Computed values

We ran Boltzmann equation in PET-MAD, on a structure that the potential relaxed and DFT didn't on rhombohedral PdSi12As6 (#148) (temperature: 300) and found that its mean width of the phonons, as a share of their frequency, at 300 K by the Boltzmann equation in a learned potential is 8.81 %. We ran phonons alone in r2SCAN, at 300 K on tetragonal Zr2Sc3N5 (#139) (spin-orbit: if heavy) and found that its phonon-limited resistivity at 300 K in r2SCAN, with any correction for spin-orbit coupling is 12.10 μΩ cm and its mean free path of electrons at 300 K in r2SCAN, with any correction for spin-orbit coupling is 12.2 nm. We ran DFT-r2SCAN on PrNiPbH2 (P63/mmc) (remark: 4f moments left out) and found that its magnetic moment is 0.00 μB/atom. We ran DD-RSH-CAM with spin-orbit coupling on GeSiAs2 (P2/m) and found that its calculated excess of the least direct gap over the band gap by DD-RSH-CAM is 0.00 eV.